DFT results

| Compound | Symmetry | System | Functional | Remark | Result |
|---|---|---|---|---|---|
| low-density a-InGaZnO4 (ρ = 4.75 g/cm³) | - | O atom (bonded to 1 In and 2 Ga; to 2 In and 2 Ga without the defect; 3.39 Å from the defect) at an O vacancy holding one H (charge -1; as H on metal; the missing O was bonded to 1 In, 1 Ga and 1 Zn; nearest metals In at 2.0 Å, Zn at 2.0 Å, Ga at 2.0 Å, Ga at 3.0 Å and Zn at 3.7 Å) | r²SCAN | not checked against measurements; a learned potential made the glass; it may ionize in a larger cell; metals trap two of the electrons, and in HSE06 such forms are almost never as stable as charge +1; without the cell's charged background, about 0.2 eV higher per unit of positive charge; with the core hole its sign may differ | initial-state O 1s binding energy relative to the average for oxygen in the defect-free film 0.01 eV; initial-state O 1s core-level shift (CLS) from the same atom's binding energy in the pristine structure -0.34 eV |
| pristine CoSi2(111) terminated by a complete Si–Co–Si triple layer | - | O atom (bonded to C, and to Si of the surface) of intact adsorbed HCOOH, surface concentration Γ = 0.91 nm⁻² | RPBE ΔSCF on r²SCAN+rVV10 geometries | not checked against measurements; at best metastable, as a reacted form is lower | O 1s binding energy shift relative to O bonded to C in gas-phase HCOOH (work function of the adsorbate-free surface added) -0.76 eV |
| N/Ti-terminated TiN(100) with adsorbed NHNH | - | - | rev-vdW-DF2 | - | closest N(ads)–Ti(surf) contact 2.06 Å; nitrogen–hydrogen bond length in the adsorbate 1.03 Å; intra-adsorbate N–N bond length 1.35 Å |
| ZnCl2/Rh(111) | - | - | detailed balance with unit sticking on optB88-vdW//rev-vdW-DF2 | the same calculation in rev-vdW-DF2 missed its lab check on binding energies; some starts fell apart, so it may be short-lived | log10 k_des (s⁻¹) at 200 °C -4.2; log10 k_des (s⁻¹) at 300 °C -0.8; log10 k_des (s⁻¹) at 400 °C 1.6 |
| Al1 Hf1 | No. 63 | Hf interstitial | PBEsol | not checked against measurements; its lowest form is Hf on Al's site plus Al interstitial | effective defect formation energy in the stoichiometric compound at 300 °C 3.78 eV; E_b (Hf on Al's site and Al interstitial, positive = bound) 0.49 eV |
| Al(acac)(CH3)2 adsorbed on Mo(111) | - | acac: acetylacetonate | optB88-vdW//rev-vdW-DF2 | the same calculation in rev-vdW-DF2 missed its lab check | adsorption energy E_ads (negative = bound) -2.96 eV; ΔE_form (ref. Al(s), CH4(g), H2O(g), H2(g)) 1.35 eV |
| Ge2 Pt3 | No. 63 | r²SCAN geometry, a < c < b setting | HSE06 + Boltzmann transport with a constant mean free path | the same calculation in r2SCAN missed its lab check | apparent carrier concentration from the magnitude of the mean Hall coefficient at 295 K 8.94 ×10²² cm⁻³; Hall mobility μ_H at 295 K per nanometer of mean free path 0.539 cm²/(V s) |
| gaseous Co(CO)3 | - | name: tricarbonylcobalt | binary-encounter-Bethe (BEB) theory on Hartree-Fock orbitals with an ωB97M-V threshold | not checked against measurements; Hartree-Fock's electronic state may differ from DFT's | total electron-impact ionization cross section Q_ion(50 eV) 8.62 Å²; total electron-impact ionization cross section Q_ion(70 eV) 9.86 Å²; total electron-impact ionization cross section Q_ion(100 eV) 10.3 Å²; total electron-impact ionization cross section Q_ion(200 eV) 9.26 Å²; total electron-impact ionization cross section Q_ion(500 eV) 6.08 Å²; total electron-impact ionization cross section Q_ion(1000 eV) 3.87 Å² |
| ion-pair dissociation of gaseous YI into Y⁺ and I⁻ by electron impact | - | - | CCSD(T)//ωB97X-D3(BJ) | not checked against measurements; a ground state's spin is unsure | thermodynamic energy threshold E_thr at 0 K 6.85 eV |
| cleavage of the SiH–SH bond in gas-phase SiH(SH) | - | - | CCSD(T)//ωB97X-D3(BJ) | not checked against measurements | bond dissociation energy D_0 3.77 eV |
| rock salt Al0.67Sc0.33N with Ca on 2.08% of the cation sites and O on 2.08% of the anion sites | - | stress-free, one quasi-random Al31Sc16CaN47O cell | PBEsol | not checked against measurements | lattice constant a 4.229 Å |
| amorphous HfO2 with 6.7 OH groups/nm² | - | Si atom (bonded to O and 3 C) of intact adsorbed SiMe3(OMe), surface concentration Γ = 0.84 nm⁻² | HSE06 ΔSCF on r²SCAN+rVV10 geometries | its lab check passed, but had no case like this; one small patch, and a learned potential made the glass | binding energy E_b of the silicon 2p3/2 level with respect to the vacuum level of the surface without adsorbates (calibrated to one measured line) 105.94 eV |